HSE06+SOC gives the In0.625Ga0.375As0.9375Sb0.0625/In0.375Al0.5Ga0.125As interface on InP(110) a conduction-band edge of In0.375Al0.5Ga0.125As above that of In0.625Ga0.375As0.9375Sb0.0625 of 0.498 eV, a valence-band edge of In0.625Ga0.375As0.9375Sb0.0625 above that of In0.375Al0.5Ga0.125As of 0.369 eV, a calculated energy gap of In0.625Ga0.375As0.9375Sb0.0625 of 0.463 eV and a calculated energy gap of In0.375Al0.5Ga0.125As of 1.33 eV.

HSE06+SOC gives the Ge/In0.0625Al0.8125Ga0.125As0.1875P0.8125 interface on Ge(110) (remark: this method failed a lab check: barrier for electrons) a conduction-band edge of In0.0625Al0.8125Ga0.125As0.1875P0.8125 above that of Ge of -0.0428 eV.

HSE06+SOC gives the GaAs/AlP0.25As0.75 interface on GaAs(001) a conduction-band edge of AlP0.25As0.75 above that of GaAs of -0.0318 eV, a valence-band edge of GaAs above that of AlP0.25As0.75 of 0.668 eV, a calculated energy gap of GaAs of 1.30 eV and a calculated energy gap of AlP0.25As0.75 of 1.94 eV.

HSE06+SOC gives the Ge/Ge0.8125Si0.1875 interface on Si0.3125Ge0.6875(001) a conduction-band edge of Ge0.8125Si0.1875 above that of Ge of 0.00885 eV, a valence-band edge of Ge above that of Ge0.8125Si0.1875 of 0.194 eV, a calculated energy gap of Ge of 0.699 eV and a calculated energy gap of Ge0.8125Si0.1875 of 0.903 eV.

HSE06+SOC predicts that the Ga0.75In0.25N/AlN interface on GaN(0001) has a conduction-band edge of AlN above that of Ga0.75In0.25N of 2.02 eV, a calculated energy gap of Ga0.75In0.25N of 2.30 eV and a calculated energy gap of AlN of 5.08 eV.

HSE06+SOC predicts that In0.1875Al0.125Ga0.6875As/In0.25Al0.25Ga0.5As on GaAs(001) has a conduction-band edge of In0.25Al0.25Ga0.5As above that of In0.1875Al0.125Ga0.6875As of 0.0978 eV, a valence-band edge of In0.1875Al0.125Ga0.6875As above that of In0.25Al0.25Ga0.5As of 0.0547 eV, a calculated energy gap of In0.1875Al0.125Ga0.6875As of 1.23 eV and a calculated energy gap of In0.25Al0.25Ga0.5As of 1.38 eV.

HSE06+SOC gives the Cd0.625Zn0.375Se/Zn0.25Cd0.6875Mg0.0625S0.875Te0.125 interface on InP(001) a conduction-band edge of Zn0.25Cd0.6875Mg0.0625S0.875Te0.125 above that of Cd0.625Zn0.375Se of 0.112 eV, a valence-band edge of Cd0.625Zn0.375Se above that of Zn0.25Cd0.6875Mg0.0625S0.875Te0.125 of 0.153 eV, a calculated energy gap of Cd0.625Zn0.375Se of 1.62 eV and a calculated energy gap of Zn0.25Cd0.6875Mg0.0625S0.875Te0.125 of 1.88 eV.

HSE06+SOC predicts that GaP/GaAs on In0.25Ga0.75P(110) has a conduction-band edge of GaAs above that of GaP of -0.120 eV, a valence-band edge of GaP above that of GaAs of -0.552 eV, a calculated energy gap of GaP of 2.10 eV and a calculated energy gap of GaAs of 1.43 eV.

HSE06+SOC predicts that the Ge0.65625Si0.34375/Si interface on Si0.4375Ge0.5625(001) has a conduction-band edge of Si above that of Ge0.65625Si0.34375 of -0.587 eV, a valence-band edge of Ge0.65625Si0.34375 above that of Si of 0.396 eV, a calculated energy gap of Ge0.65625Si0.34375 of 0.941 eV and a calculated energy gap of Si of 0.750 eV.

a dielectric-dependent hybrid+SOC gives the BaTiO3/BaTi0.75Zr0.25O3 interface on SmScO3(001) (remark: this method failed a lab check: barrier for electrons) a conduction-band edge of BaTi0.75Zr0.25O3 above that of BaTiO3 of -0.168 eV.

a dielectric-dependent hybrid+SOC gives Sr0.5Pb0.5ZrO3/KNbO3 on PrScO3(001) (remark: this method failed a lab check: barrier for electrons) a conduction-band edge of KNbO3 above that of Sr0.5Pb0.5ZrO3 of -2.16 eV.

HSE06+SOC gives InAs/In0.625Ga0.375As on InP(001) a conduction-band edge of In0.625Ga0.375As above that of InAs of 0.103 eV, a valence-band edge of InAs above that of In0.625Ga0.375As of 0.115 eV, a calculated energy gap of InAs of 0.319 eV and a calculated energy gap of In0.625Ga0.375As of 0.536 eV.

HSE06+SOC gives the Al0.3125In0.6875As/Al0.4375In0.5625As interface on In0.875Al0.125P(110) a conduction-band edge of Al0.4375In0.5625As above that of Al0.3125In0.6875As of 0.161 eV, a valence-band edge of Al0.3125In0.6875As above that of Al0.4375In0.5625As of 0.132 eV, a calculated energy gap of Al0.3125In0.6875As of 1.04 eV and a calculated energy gap of Al0.4375In0.5625As of 1.33 eV.

HSE06+SOC predicts that the Ga0.5In0.5Sb/In0.0625Al0.4375Ga0.5As0.25Sb0.75 interface on In0.25Al0.75Sb(001) has a conduction-band edge of In0.0625Al0.4375Ga0.5As0.25Sb0.75 above that of Ga0.5In0.5Sb of 0.184 eV, a valence-band edge of Ga0.5In0.5Sb above that of In0.0625Al0.4375Ga0.5As0.25Sb0.75 of 0.187 eV, a calculated energy gap of Ga0.5In0.5Sb of 0.271 eV and a calculated energy gap of In0.0625Al0.4375Ga0.5As0.25Sb0.75 of 0.642 eV.

HSE06+SOC predicts that the Al0.5625Ga0.4375As0.9375P0.0625/Ga0.8125Al0.1875As interface on GaAs(001) has a conduction-band edge of Ga0.8125Al0.1875As above that of Al0.5625Ga0.4375As0.9375P0.0625 of -0.178 eV, a valence-band edge of Al0.5625Ga0.4375As0.9375P0.0625 above that of Ga0.8125Al0.1875As of -0.244 eV, a calculated energy gap of Al0.5625Ga0.4375As0.9375P0.0625 of 1.96 eV and a calculated energy gap of Ga0.8125Al0.1875As of 1.53 eV.

HSE06+SOC gives In0.5Ga0.5P/In0.625Al0.25Ga0.125P on GaAs(001) a conduction-band edge of In0.625Al0.25Ga0.125P above that of In0.5Ga0.5P of 0.0729 eV, a valence-band edge of In0.5Ga0.5P above that of In0.625Al0.25Ga0.125P of 0.0904 eV, a calculated energy gap of In0.5Ga0.5P of 1.94 eV and a calculated energy gap of In0.625Al0.25Ga0.125P of 2.10 eV.